Simulation summary

Calculations on Zr interstitial at the perfect screw dislocation in Si (No. 227) (Burgers vector 1/2⟨110⟩, line along ⟨110⟩, core structure: glide set, reconstructed with a double period, one defect per 15.4 Å of line) with r2SCAN yield a nearest-neighbour distance of Zr in the bulk, charge state +1 of 2.52 angstrom, a Lowdin charge of Zr, bulk defect in charge state +1 of 0.15 e and a m_Hirshfeld(Zr) in the bulk, q = +1 of 0.88 μB.